Computed values

Calculations on Pt$_3$Zr$_2$Ca (P4/mmm) with HSE12s+SOC yield a density of states within about 0.2 eV of the Fermi energy of 0.518 states/eV per atom. With HISS+SOC, we obtain for Sc$_4$As$_3$Se (Cmmm) a density of states within about 0.2 eV of the Fermi energy of 0.189 states/eV per atom. With DFT-PBEsol, we obtain for dhcp palladium (+1.6% strain applied along the [11$\bar{2}$0] axis) a density of states within about 0.2 eV of the Fermi energy of 2.152 states/eV per atom, a mean magnitude of the group velocity on the Fermi surface of 2.385 10⁵ m/s, an energy relative to the unstrained structure of 1.413 meV per atom and a uniaxial stress (+ tensile, − compressive) of 1.737 GPa. With DFT-PBEsol, we obtain for AlAgCo$_2$ (P3m1) (+2% strain applied along the [1$\bar{1}$00] axis) a density of states within about 0.2 eV of the Fermi energy of 0.782 states/eV per atom, a mean magnitude of the group velocity on the Fermi surface of 2.950 10⁵ m/s, an electron spin polarization in an energy window around E$_F$ of -46.78 %, a largest atomic spin magnetic moment of 1.832 Bohr magnetons, an energy relative to the unstrained structure of 2.110 meV per atom and a uniaxial stress (+ tensile, − compressive) of 2.941 GPa. Calculations on RhZrTi$_4$ (P4/mmm) with HISS yield a density of states within about 0.2 eV of the Fermi energy of 0.529 states/eV per atom. With DFT (r2SCAN), we obtain for Mo$_6$B$_3$C (Amm2) (-1.5% biaxial (001) strain at constant perpendicular cell length) a density of states within about 0.2 eV of the Fermi energy of 0.457 states/eV per atom. With hybrid DFT (HSE06), we obtain for KGeO$_3$ (P4mm) a density of states within about 0.2 eV of the Fermi energy of 0.563 states/eV per atom. With rSCAN, we obtain for GaLiNiSr (R3m) a density of states within about 0.2 eV of the Fermi energy of 0.630 states/eV per atom and a mean magnitude of the group velocity on the Fermi surface of 4.228 10⁵ m/s. With HISS, we obtain for Ti$_3$Zr$_3$Ge$_2$As (P$\bar{6}$2m) (-1% equibiaxial strain in (0001)) a density of states within about 0.2 eV of the Fermi energy of 0.166 states/eV per atom, an energy relative to the unstrained structure of 3.138 meV per atom and an average in-plane stress (tensile positive) of -2.997 GPa. Calculations on Gd$_2$B (R$\bar{3}$m) with hybrid DFT (HSE06) yield a density of states within about 0.2 eV of the Fermi energy of 0.468 states/eV per atom, an electron spin polarization in an energy window around E$_F$ of -13.81 %, a Voigt–Reuss–Hill shear modulus of 19.12 GPa, a Young's modulus (Voigt–Reuss–Hill average) of 50.04 GPa, a stiffness matrix element C11 of 73.33 GPa and a stiffness matrix element C12 of 48.19 GPa. With WC, we obtain for Ga$_5$Mg (P$\bar{6}$2m) (remark: doubtful) a density of states within about 0.2 eV of the Fermi energy of 0.366 states/eV per atom. With DFT-PBEsol, we obtain for In2NP (R3m) a density of states within about 0.2 eV of the Fermi energy of 0.127 states/eV per atom. With DFT (LDA), we obtain for Cu5Ag3 (Amm2) a density of states within about 0.2 eV of the Fermi energy of 0.326 states/eV per atom. With rVV10, we obtain for Si$_7$C (Cm) a density of states within about 0.2 eV of the Fermi energy of 0.083 states/eV per atom. Calculations on Mo$_2$Nb$_3$ (I4/mmm) with DFT (LDA) yield a density of states within about 0.2 eV of the Fermi energy of 0.708 states/eV per atom. With OFR2, we obtain for SbGa$_3$NAs$_3$ (Pm) a density of states within about 0.2 eV of the Fermi energy of 0.142 states/eV per atom. With DFT (r2SCAN), we obtain for rock-salt tantalum(II) oxide a density of states within about 0.2 eV of the Fermi energy of 0.606 states/eV per atom and a mean magnitude of the group velocity on the Fermi surface of 8.321 10⁵ m/s. Calculations on AlRuY (P$\bar{6}$2m) with DFT (r2SCAN) yield a density of states within about 0.2 eV of the Fermi energy of 0.546 states/eV per atom. With r2SCAN+SOC, we obtain for Ti3MoSi2 (Fmm2) a density of states within about 0.2 eV of the Fermi energy of 0.728 states/eV per atom. With TM, we obtain for Ir$_2$WTi$_3$ (P4/mmm) a density of states within about 0.2 eV of the Fermi energy of 0.696 states/eV per atom. With hybrid DFT (HSE06), we obtain for Y2ZnAl6 (C2/m) a density of states within about 0.2 eV of the Fermi energy of 0.231 states/eV per atom. With DFT (LDA), we obtain for ordered Sn$_{0.5}$Ge$_{0.25}$Si$_{0.25}$ (Pmm2) a density of states within about 0.2 eV of the Fermi energy of 0.076 states/eV per atom. With SCAN, we obtain for ordered ZrIn$_{0.5}$Al$_{0.5}$ (P4/mmm) (+1% equibiaxial strain in (100)) a density of states within about 0.2 eV of the Fermi energy of 0.616 states/eV per atom, a mean magnitude of the group velocity on the Fermi surface of 4.351 10⁵ m/s, an energy relative to the unstrained structure of 2.644 meV per atom and an average in-plane stress (tensile positive) of 2.102 GPa. Calculations on SbO$_2$At (Cmcm) (+2% biaxial (001) strain at constant perpendicular cell length) with optB86b-vdW (remark: doubtful) yield a density of states within about 0.2 eV of the Fermi energy of 0.435 states/eV per atom. Calculations on Ba2IrZnN (P4/mmm) (+2% uniaxial strain along [110], other dimensions held) with N12 yield a density of states within about 0.2 eV of the Fermi energy of 0.489 states/eV per atom, an energy relative to the unstrained structure of 1.532 meV per atom and a uniaxial stress (+ tensile, − compressive) of 1.132 GPa. With mBEEF, we obtain for PdMgSrGe$_2$ (I$\bar{4}$m2) (sheared by +3% between the [100] and [001] axes) a density of states within about 0.2 eV of the Fermi energy of 0.332 states/eV per atom, an energy relative to the unstrained structure of 1.916 meV per atom and a shearing stress of 1.387 GPa. Calculations on Fe$_8$Pd (I4/mmm) with optB88-vdW yield a density of states within about 0.2 eV of the Fermi energy of 0.845 states/eV per atom, an electron spin polarization in an energy window around E$_F$ of -14.49 % and a largest atomic spin magnetic moment of 2.592 Bohr magnetons. With r2SCAN+rVV10, we obtain for Ga$_2$NiPtCa (I$\bar{4}$m2) a density of states within about 0.2 eV of the Fermi energy of 0.449 states/eV per atom. Calculations on In$_4$NP$_2$Bi (P3m1) with TM (remark: doubtful) yield a density of states within about 0.2 eV of the Fermi energy of 0.212 states/eV per atom. With rSCAN, we obtain for CuV$_3$ (Cmmm) a density of states within about 0.2 eV of the Fermi energy of 0.889 states/eV per atom and a mean magnitude of the group velocity on the Fermi surface of 3.391 10⁵ m/s. Calculations on Y$_2$GaBP$_4$ (Pm) with WC yield a density of states within about 0.2 eV of the Fermi energy of 0.190 states/eV per atom. Calculations on ordered Ta$_{0.4}$Nb$_{0.6}$N (P$\bar{6}$m2) with mBEEF yield a density of states within about 0.2 eV of the Fermi energy of 0.062 states/eV per atom.